Formula, Space group, System, Method, Remark, Result
Ta4TeS7, R3m, -, r²SCAN+rVV10, -, volume 21.1 Å³ per atom
C10H5Cl2NO2, #2, 2 GPa, LDA, doubtful, hole mass (harmonic mean over directions) 4.435 m_e
Pd5SnAs2, #71, -, HSE12s, -, theoretical band gap 0.00 eV
Ag2SiS3, #36, -, PET-MAD-S 1.6 (machine-learned potential), -, bulk modulus 51 GPa